Calculated properties

According to DD-PBE0 on HSE06 geometries, a defect pair of Ti incorporated on the Ga sublattice and H at an interstitial site (Ti_Ga–H_i) in β-Ga2O3 (charge +1, spin 1/2, on the Ga site with 6 O at a mean 2.00 Å, about C1 symmetry, nucleus: Ga with 6 O at 1.93 to 2.09 Å, 3.04 Å from the atom with the most spin) has a ⁶⁹Ga nuclear quadrupole coupling eQV_zz/h of 9.10 MHz and a Voronoi spin population of the atom of 0.007 electrons.
At the HSE06 level, a defect pair of As incorporated on the N sublattice and F at an interstitial site (As_N–F_i) in GaN (charge 0, spin 1/2, about Cs symmetry, nucleus: Ga with 4 N at 1.97 to 2.01 Å and 1 F at 2.04 Å, 3.79 Å from the atom with the most spin, mean of 2 alike) (remark: this charge is never the stable one) shows a ⁶⁹Ga nuclear quadrupole coupling eQV_zz/h of -5.85 MHz, an asymmetry parameter of the electric-field-gradient (EFG) tensor of 0.56, a Voronoi spin population of the atom of -0.001 electrons, a site-projected net spin of s character (PAW sphere) of -0.001 electrons, an atomic p spin population ρp (PAW sphere) of -0.001 electrons and an integrated d spin density inside the atomic PAW sphere of 0.001 electrons.